DFT results

- brookite TiO2(001) (Pbca, free-standing slab, 6 cation layers), indexed on a 9.2 × 5.4 × 5.1 Å cell, with 1 × (O replaced by 2 Cl) on each face per 50 Å² cell: r2SCAN+rVV10 (remark: not checked against measurements) deviation of the cation interplanar spacing d_1,2 from its bulk value (planes indexed from the surface, averaged over the two film surfaces) 2.0 %, deviation of the cation interplanar spacing d_2,3 from its bulk value (planes indexed from the surface, averaged over the two film surfaces) 0.7 %, deviation of the cation interplanar spacing d_3,4 from its bulk value (planes indexed from the surface, averaged over the two film surfaces) 0.0 %